[r²SCAN] YZr3Zn4 (R-3m): Vzz(Y) = 1.26 ×10²¹ V/m², asymmetry parameter η of the Y EFG tensor = 0.00
[r2SCAN+rVV10] Sr3EuCl8 (I4/mmm): Vzz(Eu) = 0.00 ×10²¹ V/m², Vzz(Cl) = 0.24 ×10²¹ V/m², asymmetry parameter η of the Cl EFG tensor = 0.08, absolute value of eQV_zz/h at the chlorine nucleus = 0.469 MHz, highest NQR transition frequency for Cl = 0.235 MHz